{"compound": "cubic InLi", "space_group": "Pm-3m", "system": "lattice parameters set to LiAg values", "method": "PBE+D3(BJ)", "density of states within about 0.2 eV of the Fermi energy [states/eV per atom]": 0.214, "average v_F [10⁵ m/s]": 13.35, "direction-averaged Drude plasma frequency [eV]": 8.379, "ρ_0λ averaged over transport directions [10⁻¹⁶ Ω m²]": 9.759}
{"compound": "hexagonal MoHfN2", "space_group": "P-6m2", "method": "DFT-PBE", "density of states within about 0.2 eV of the Fermi energy [states/eV per atom]": 0.635, "average v_F [10⁵ m/s]": 2.847}
{"compound": "tetragonal TaSiC2", "space_group": "P-4m2", "method": "DFT-r2SCAN", "density of states within about 0.2 eV of the Fermi energy [states/eV per atom]": 0.216}
{"compound": "CsCl-type RuTi", "system": "P = 4.5 GPa", "method": "DFT-r2SCAN", "density of states within about 0.2 eV of the Fermi energy [states/eV per atom]": 0.225, "average v_F [10⁵ m/s]": 7.655, "direction-averaged Drude plasma frequency [eV]": 4.864, "ρ_0λ averaged over transport directions [10⁻¹⁶ Ω m²]": 15.84}
{"compound": "hexagonal mercury sulfide", "space_group": "P63/mmc", "method": "revPBE", "density of states within about 0.2 eV of the Fermi energy [states/eV per atom]": 0.213, "average v_F [10⁵ m/s]": 4.241}
{"compound": "HfTaN2", "space_group": "P-6m2", "system": "on the lattice of HfMoN2", "method": "DFT (LDA)", "density of states within about 0.2 eV of the Fermi energy [states/eV per atom]": 0.283, "average v_F [10⁵ m/s]": 5.355}
{"compound": "TiZr2N3", "space_group": "P-3m1", "system": "on the lattice of HfZr2N3", "method": "WC", "density of states within about 0.2 eV of the Fermi energy [states/eV per atom]": 0.368}
{"compound": "NaCl-type indium monotelluride", "system": "P = 1.5 GPa", "method": "DFT-PBEsol", "density of states within about 0.2 eV of the Fermi energy [states/eV per atom]": 0.450, "average v_F [10⁵ m/s]": 10.30}
{"compound": "tetragonal CuPtMo2", "space_group": "P4mm", "method": "WC", "density of states within about 0.2 eV of the Fermi energy [states/eV per atom]": 0.749, "average v_F [10⁵ m/s]": 2.760}
{"compound": "γ-titanium aluminide", "system": "-2.4% uniaxial deformation along [110], cell otherwise fixed", "method": "DFT-PBEsol", "density of states within about 0.2 eV of the Fermi energy [states/eV per atom]": 0.898, "average v_F [10⁵ m/s]": 3.743, "direction-averaged Drude plasma frequency [eV]": 5.071, "ρ_0λ averaged over transport directions [10⁻¹⁶ Ω m²]": 8.359, "strain energy per atom [meV/atom]": 4.821, "uniaxial stress σ (positive in tension) [GPa]": -4.153}
{"compound": "rhombohedral antimony", "system": "P = 1.5 GPa", "method": "DFT-PBEsol", "remark": "doubtful", "density of states within about 0.2 eV of the Fermi energy [states/eV per atom]": 0.103, "direction-averaged Drude plasma frequency [eV]": 2.885, "Drude ħω_p (ab-plane component) [eV]": 3.225}
{"compound": "hexagonal molybdenum phosphide", "method": "DFT-PBEsol", "density of states within about 0.2 eV of the Fermi energy [states/eV per atom]": 0.384, "average v_F [10⁵ m/s]": 6.292, "direction-averaged Drude plasma frequency [eV]": 5.578, "Drude ħω_p (ab-plane component) [eV]": 5.282, "intraband plasma frequency ω_p (E ∥ c) [eV]": 6.129, "ρ_0λ averaged over transport directions [10⁻¹⁶ Ω m²]": 10.90}